Task: estimate the self-consistent phonons (a learned potential corrected by r²SCAN, on DFT's structure as the potential relaxed it when warm) result for zircon-type YPO₄ (temperature: 1300).
Answer: lowest static phonon frequency in the supercell at 1300 K (SCPH, r2SCAN-corrected potential) 57 cm⁻¹, static-limit frequency of the lowest-lying mode that doubles the unit cell, from SCPH at 1300 K with a machine-learned potential corrected to the r2SCAN level 68 cm⁻¹, static frequency of the lowest-lying zone-centre optic mode at 1300 K by SCPH with an interatomic potential corrected to the r2SCAN level 132 cm⁻¹, anharmonicity score σ^A with quantum zero-point fluctuations at 1300 K from SCPH using an r2SCAN-corrected machine-learned potential 0.30, SCPH atomic volume at 1300 K using an r2SCAN-corrected potential 12.29 Å^3/atom and vibrational contribution to the free energy at 1300 K by SCPH with an interatomic potential corrected to the r2SCAN level -281.4 meV atom⁻¹